| Formula | Functional | Remark | Thermochemical threshold at 0 K [eV] |
|---|---|---|---|
| gas-phase ion-pair formation e⁻ + AsH2Me → AsH2⁻ + CH3⁺ + e⁻ | PBE0-D3(BJ)//ωB97X-D3(BJ) | not checked against measurements | 11.45 |
| gas-phase dissociative ionization e⁻ + pyrrolidine → C4H8N (SMILES [CH]1CCCN1) + H⁺ + 2 e⁻ | CCSD(T)//ωB97X-D3(BJ) | - | 17.44 |
| gas-phase dissociative ionization e⁻ + TeCl(SMe) → TeCl⁺ + SMe + 2 e⁻ | B2GP-PLYP-D3(BJ)//ωB97X-D3(BJ) | not checked against measurements | 11.01 |
| gas-phase DEA reaction MoHF4 + e⁻ → MoHF3⁻ + F | CCSD(T)//ωB97X-D3(BJ) | not checked against measurements | 2.33 |